| crystal | symmetry | case | lab value | method | computed minimum direct energy gap [eV] |
|---|---|---|---|---|---|
| alpha-cristobalite germanium(IV) oxide | P41212, #92 | - | GeO2 (rutile, P42/mnm): band gap 4.68 eV | HSE06 hybrid DFT | 4.949 |
| tetragonal strontium titanium tin oxide (Sr2TiSnO6) | P4mm, #99 | - | - | DFT (PBE) | 3.336 |
| Al8P7As | R3 | - | - | DFT (PBE) | 0.904 |
| CuAu-I ordered In0.5Ga0.5As | P-4m2, #115 | +1.6% biaxial strain in the (001) plane | unstrained In0.5Ga0.5As (alloy, F-43m): band gap 0.81 eV | r2SCAN meta-GGA | 0.225 |
| MoSSe | - | sheet, -0.8% uniaxial strain in its plane, at right angles to a shortest lattice vector | - | DFT (PBE) | 1.586 |
| orthorhombic As2MgO8Si | Amm2, #38 | -1% uniaxial strain along [010] | - | DFT-LDA | 2.380 |
| InNbC2 | P63mc | - | - | HSE06@PBE | 1.679 |
| tetragonal perovskite barium metatitanate | - | - | smallest direct gap 3.05 eV (298 K, optical absorption) | HSE06 hybrid DFT | 3.704 |